an O vacancy with 2 neighboring O replaced by 2 N, near the a-Al2O3/a-In3GaZn2O8 interface (in the amorphous In3GaZn2O8, 0.4 Å away from interface 1) was studied in DFT-r2SCAN (remark: one site in one model; shallow levels aren't counted; involves a charge at which two N have bonded as N2 or its anion; includes a wider rearrangement of the stack), where its equilibrium trap charge state with EF at Ev of a-In3GaZn2O8 equals 6 e.